Simulation summary

Crystal, Symmetry, Functional, Result
RbMnTe2, "I-4m2, tetragonal", r²SCAN+rVV10, DOS at the Fermi level (SOC included) 0.40 per eV per atom
Zr5As2Te4, R-3m, r²SCAN+rVV10, DOS at the Fermi level (SOC included) 0.28 per eV per atom
MgAuP, P3m1, r2SCAN, DOS at the Fermi level (SOC included) 0.19 per eV per atom
YAu3Zn3, "R-3, rhombohedral", r2SCAN, DOS at the Fermi level (SOC included) 0.27 per eV per atom
SrPt2AlSi, "I-4m2, tetragonal", r2SCAN, DOS at the Fermi level (SOC included) 0.46 per eV per atom
Ca3AuGa3Sn2, "P-62m, hexagonal", r2SCAN, DOS at the Fermi level (SOC included) 0.19 per eV per atom
AgAu7, "Fm-3m, cubic", r2SCAN, DOS at the Fermi level (SOC included) 0.26 per eV per atom
Cs3Pb2CeS6, "C2/m, monoclinic", r²SCAN+rVV10, DOS at the Fermi level (SOC included) 0.54 per eV per atom
PdSbSe3, P21/m, r²SCAN+rVV10, DOS at the Fermi level (SOC included) 0.70 per eV per atom
MgZrAu2, P4/mmm, r2SCAN, DOS at the Fermi level (SOC included) 0.47 per eV per atom
Hf2SnP, P63/mmc, r2SCAN, DOS at the Fermi level (SOC included) 0.69 per eV per atom
Ta3VGe2C2, P3m1, r2SCAN, DOS at the Fermi level (SOC included) 0.34 per eV per atom
Ti2Pt8Ge, "Immm, orthorhombic", r2SCAN, DOS at the Fermi level (SOC included) 0.23 per eV per atom
TaPd2Pt, I4/mmm, r2SCAN, DOS at the Fermi level (SOC included) 0.39 per eV per atom
HfMnGe, "Pnma, orthorhombic", r2SCAN, DOS at the Fermi level (SOC included) 0.26 per eV per atom
La8Sn5As, "I-4, tetragonal", r2SCAN, DOS at the Fermi level (SOC included) 0.84 per eV per atom
Au2Bi3, "P63/mmc, hexagonal", r²SCAN+rVV10, DOS at the Fermi level (SOC included) 0.39 per eV per atom
Ni7Pt3, "C2/m, monoclinic", r2SCAN, DOS at the Fermi level (SOC included) 1.15 per eV per atom; cohesion energy calculated with SO coupling 4.83 eV/atom
LaTa2Ir2, "I4/mmm, tetragonal", r2SCAN, DOS at the Fermi level (SOC included) 0.65 per eV per atom; cohesion energy calculated with SO coupling 7.03 eV/atom
Y3Au8Al3, C2/m, r2SCAN, DOS at the Fermi level (SOC included) 0.39 per eV per atom
Na2Au2Si, C2/c, r2SCAN, DOS at the Fermi level (SOC included) 0.26 per eV per atom
Ir3Al4, "R-3m, rhombohedral", r2SCAN, DOS at the Fermi level (SOC included) 0.45 per eV per atom; cohesion energy calculated with SO coupling 5.69 eV/atom
V2RhPt3, "Pmm2, orthorhombic", r2SCAN, DOS at the Fermi level (SOC included) 0.71 per eV per atom; cohesion energy calculated with SO coupling 5.53 eV/atom
ErOsB4, "Pbam, orthorhombic", r2SCAN, DOS at the Fermi level (SOC included) 0.14 per eV per atom
Bi3AmS6, "P21/m, monoclinic", r²SCAN+rVV10, DOS at the Fermi level (SOC included) 0.31 per eV per atom
Co4Ni3Pt, Pmma, r2SCAN, DOS at the Fermi level (SOC included) 0.65 per eV per atom; cohesion energy calculated with SO coupling 4.71 eV/atom
BaMg2AgAu4, "R-3m, rhombohedral", r2SCAN, DOS at the Fermi level (SOC included) 0.28 per eV per atom
W3Cr2, "P4/mmm, tetragonal", r2SCAN, DOS at the Fermi level (SOC included) 0.46 per eV per atom; cohesion energy calculated with SO coupling 5.81 eV/atom
Sc2CBi, "R-3m, rhombohedral", r2SCAN, DOS at the Fermi level (SOC included) 0.29 per eV per atom
Bi2In3S7, "Cmc21, orthorhombic", r²SCAN+rVV10, DOS at the Fermi level (SOC included) 0.30 per eV per atom
Y2Ga2Te, "R-3m, rhombohedral", r2SCAN, DOS at the Fermi level (SOC included) 0.16 per eV per atom
Ca2Sc2CBi2, I4/mmm, r2SCAN, DOS at the Fermi level (SOC included) 0.05 per eV per atom